Computed values

hydroxylated m-HfO2(001) at a bridging OH coverage of 7.6 nm⁻², C atom (bonded to 2 C and N) of intact adsorbed aniline, at a coverage of 0.95/nm² | HSE06 ΔSCF on r2SCAN+rVV10 geometries (remark: its lab check passed, but had no case like this) | C 1s core-level binding energy (CLBE, from the surface's pre-adsorption vacuum level, aligned to one measured peak): 291.21 eV
α-cristobalite SiO2(101) with 4.9 single silanols per nm², C atom (in C8H21HfN2S; bonded to 2 H, N and C; one of 4 alike) of the adsorbed product of the step O-Hf(NEt2)3* + H2S → O-Hf(NEt2)2(SH)* + HNEt2 (earlier: Hf(NEt2)4 binds at O-H and loses NEt2 as HNEt2), coverage 0.61 per nm² | HSE06 ΔSCF on r2SCAN+rVV10 geometries (remark: its lab check passed, but had no case like this; the product may have lower forms) | C 1s core-level binding energy (CLBE, from the surface's pre-adsorption vacuum level, aligned to one measured peak): 290.53 eV